1. AlInN₂ (Pm), Pm ordering, 56% unlike pairs: PET-OMAD-S (machine-learned potential) (remark: doubtful: the cells may differ in a second way, such as a distortion that only some of them made, so their differences needn't come from the stated change) energy of formation -0.47 eV/atom
2. lead(II) oxide (P4/nmm): SevenNet-0 (machine-learned potential) (remark: doubtful: it includes the strain energy of another functional's geometry) energy of formation -1.10 eV/atom; vs measured: formation enthalpy = -219 kJ/mol (litharge, 298 K)
3. WSi3C4 (P3m1): PET-OMAD-S (machine-learned potential) energy of formation -0.01 eV/atom
4. Zr₂Nb₃CN₄ (Immm): MACE-MPA-0 (machine-learned potential) energy of formation -1.15 eV/atom
5. Ga₃AlPBi₃ (Cm): LDA (remark: doubtful: it includes the strain energy of another functional's geometry) energy of formation 0.00 eV/atom
6. GeBiSbTe4 (R3m): r²SCAN (remark: doubtful: it includes the strain energy of another functional's geometry) energy of formation 0.04 eV/atom
7. Ge₄Sn (C2/m): GGA-PBE (remark: doubtful: it includes the strain energy of another functional's geometry) energy of formation 0.05 eV/atom
8. V2WMoTe8 (P3m1): GGA-PBE (remark: doubtful: it includes the strain energy of another functional's geometry) energy of formation -0.24 eV/atom
9. GaBP₂ (P4̄m2): PET-MAD-S 1.6 (machine-learned potential) energy of formation -0.29 eV/atom
10. TaSiGe₂ (P4̄m2): PET-OMAD-S (machine-learned potential) energy of formation 0.66 eV/atom
11. cubic aluminium fluoride: GGA-PBE energy of formation -3.49 eV/atom; vs measured: AlF3 (hexagonal, R-3c): formation enthalpy = -1504.1 kJ/mol (298 K)
12. Cs₃RbLi₂In₂F₁₂ (R3m): PET-MAD-S 1.6 (machine-learned potential) energy of formation -3.03 eV/atom
13. AsGaSe₂Te (R3m): optB88-vdW (remark: doubtful: it includes the strain energy of another functional's geometry) energy of formation -0.18 eV/atom
14. HfSTe, sheet: GGA-PBE energy of formation -1.04 eV/atom
15. molybdenum phosphide (Fm3̄m): WC energy of formation -0.06 eV/atom
16. TiSiC₂ (R3m): SCAN (remark: doubtful: it includes the strain energy of another functional's geometry) energy of formation -0.21 eV/atom